First-principles data

HISS predicts that oxygen vacancy in amorphous In₂O₃ (mean over samples, Fermi level at the conduction band minimum, against ½O2) (remark: a learned potential made the glass; not checked against measurements) has a lowest formation energy plus long-range migration barrier (charge +2) of 3.26 eV.
PBEsol on r²SCAN+rVV10 geometries predicts that Ga/Sb co-substituted anatase TiO₂ with 2 Ga and 2 Sb on the Ti sublattice per 8 f.u. (lowest arrangement found, stress-free, space group P2, the ideal anatase cell's axes a ≤ b) (remark: not checked against measurements) has a mean Born effective charge of Sb along a of 5.71 e, a mean Born effective charge of Sb along b of 5.71 e, a mean Born effective charge of Sb along c of 4.80 e, a mean Born effective charge of Ti along a of 5.30 e, a mean Born effective charge of Ti along b of 5.30 e and a mean Born effective charge of Ti along c of 5.26 e.